Computed values

r2SCAN+rVV10 predicts that a wurtzite Zn0.67Mg0.33O(0001) film sandwiched between two Ta(110) electrodes under short-circuit boundary conditions (8 cation planes thick, ordered alloy with zigzag chains of the rarer cation, bcc Ta strained to fit the film, single domain, at the interface that the polarization points toward) (remark: not checked against measurements; an interface reacted; the film reconstructed here) has a density of atomic contacts across the interface between film-side O and electrode-side Ta of 12.2 per nm², a length of the shortest contact between oxygen in the film and tantalum in the electrode of 2.04 Å, a mean contact distance between the film's oxygen and the electrode's tantalum atoms of 2.18 Å, a density of atomic contacts across the interface between film-side Zn and electrode-side Ta of 22.0 per nm², a length of the shortest contact between zinc in the film and tantalum in the electrode of 2.71 Å and a mean contact distance between the film's zinc and the electrode's tantalum atoms of 2.96 Å.